Computed values

Q: What does HSE06 ΔSCF give for a Zn atom (bonded to 5 O at 2.00 to 2.28 Å; 3.8 Å into the amorphous InGaZnO4 from the interface) in a stack of HfO$_2$ on InGaZnO$_4$ (both amorphous) (remark: atoms' shifts narrowly missed their lab check; one small model of the interface)?
A: The Zn 2p core-level shift with respect to the mean binding energy in the a-InGaZnO$_4$ interior is 0.15 eV.

Task: estimate the HSE06 ΔSCF on r²SCAN geometries result for a Zn atom (with a share of the trapped electrons; neighbours O at 1.91 and 1.93 Å; nearest metal In at 2.61 Å; 1.48 Å from the defect) at an O vacancy holding one H (charge -1; as H on metal; the missing O was bonded to 2 In and 1 Ga; nearest metals Zn at 1.5 Å, In at 1.9 Å, Zn at 2.1 Å, Zn at 2.6 Å and Ga at 3.0 Å) in amorphous InGaZnO$_4$ quenched at 270 K/ps (remark: not checked against measurements; a learned potential made the glass; metals trap two of the electrons, and in HSE06 such forms are almost never as stable as charge +1; includes a lasting rearrangement of the glass; without the cell's charged background, about 0.2 eV higher per unit of positive charge).
Answer: Zn 2p binding energy relative to the average for zinc in the defect-free film 0.41 eV